First-principles data

CoSi2(110) slab with one Ta atom substituted at the Co site 3.8 Å below its Co/Si-terminated surface
functional: rev-vdW-DF2
remark: this method missed its lab check on pure metals; metastable, as the impurity lies lower away from the site
substitution energy of Ta for Co relative to solid Ta and ferromagnetic bulk Co: 2.51 eV

substitutional Zr on the Ta site 3.3 Å below the N-terminated ε-TaN(10-11) surface
functional: BEEF-vdW on rescaled rev-vdW-DF2 geometries
remark: the same calculation in rev-vdW-DF2 missed its lab check on pure metals
substitutional formation energy E_form (Zr supplied by solid zirconium, Ta removed to solid tantalum): -0.58 eV

Sc replacing one Si atom at a depth of 3.5 Å in Ni-terminated δ-Ni2Si(100), axes b < a < c
functional: BEEF-vdW on rescaled rev-vdW-DF2 geometries
remark: the same calculation in rev-vdW-DF2 missed its lab check on pure metals; the clean slab may be magnetic
substitutional formation energy E_form (Sc supplied by solid scandium, Si removed to solid silicon): 0.78 eV

Sc substituting for one Co atom 1.9 Å beneath the (0001) surface of ferromagnetic Co
functional: rev-vdW-DF2
remark: this method missed its lab check on pure metals
substitution energy of Sc for Co relative to solid Sc and ferromagnetic bulk Co: 0.04 eV
energy change on moving the impurity to this site from an equivalent site 4.0 Å below the surface: -0.06 eV